First-principles data

Tetrakis(dimethylamido)hafnium adsorbed on a full inhibitor layer of butanethiol (bound by BuSH → C4H9S* + ½ H2; 5.3 per nm²), less one molecule per cell, on 0.50 ML O/W(110) in the (2×1) phase (3-fold hollow sites) (1.70 nm² supercell, gas pressure 10 Pa) was studied in transition-state theory on optB88-vdW//r2SCAN+rVV10 (remark: not checked against measurements; the reference layer relaxed to a lower form; with estimated vibrations), where its log10 of the equilibrium fractional coverage by the intact molecule, ignoring reactions (250 °C) equals -8.0.
The reaction [C6H5O]* + Hf(NMe2)4 → NMe2* + [C6H5O]Hf(NMe2)3 (Hf(NMe2)4 = tetrakis(dimethylamido)hafnium) at a full inhibitor layer of phenol (bound by phenol → C6H5O* + H*; 1.7 per nm²), less one molecule per cell, on amorphous Si3N4 with 4.3 NH2 and 4.3 NH per nm² (1.16 nm² cell, gas at 10 Pa) was studied in transition-state theory on r2SCAN+rVV10 (remark: not checked against measurements; from a constrained structure, not a true saddle; its edge-sharing tetrahedra may be unusually reactive; one patch of a glass that a learned potential made; the slab has a lower form; with estimated vibrations), where its log10 of the prefactor of the reaction from the adsorbed state in s⁻¹ (250 °C) equals 13.1 and its log10 of the rate constant of the reaction from the adsorbed state in s⁻¹ (250 °C) equals 0.3.